Computed values

Compound, System, Theory, Remark, Result
α-cristobalite SiO2(101) with 4.9 single silanols per nm², "reaction O-AlMe(OiPr)* + N2O → O-Al(OMe)(OiPr)* + N2 (oxidant's insertion; following O-H* + AlMe2(OiPr) → O-AlMe(OiPr)* + CH4; the grafted Al is bonded to one O and one OH of the surface), 1.63 nm² cell", transition-state theory on HSE06-D3(BJ)//r2SCAN+rVV10, not checked against measurements, log10 of the reaction rate per free site (s⁻¹) from the gas phase at 1 Torr and 100 °C -21.5; log10 of the reaction rate per free site (s⁻¹) from the gas phase at 1 Torr and 200 °C -16.4; log10 of the reaction rate per free site (s⁻¹) from the gas phase at 1 Torr and 300 °C -13.0; log10 of the reaction rate per free site (s⁻¹) from the gas phase at 1 Torr and 400 °C -10.6; log10(kf/s⁻¹) at 100 °C starting from the adsorbed pre-reaction complex -14.9; log10(kf/s⁻¹) at 200 °C starting from the adsorbed pre-reaction complex -9.1
H/Si(110) at a coverage of one H on every top-layer Si atom, "etch step (*Si)(*SiH)2Si• + CH2F2(g) → (*Si)(*SiH)2SiF + CH2F(g) (the dangling bond taking F from CH2F2), 1.25 nm² surface cell", transition-state theory on RPBE//r2SCAN+rVV10, r2SCAN+rVV10 missed its lab check on barriers; semilocal DFT tends to lower or remove radicals' barriers, log10 of the reaction rate per free site in s⁻¹ from the gas phase at 1 Torr and 25 °C -14.4; log10 of the reaction rate per free site in s⁻¹ from the gas phase at 1 Torr and 250 °C -6.9; log10 of the reaction rate per free site in s⁻¹ from the gas phase at 1 Torr and 600 °C -2.7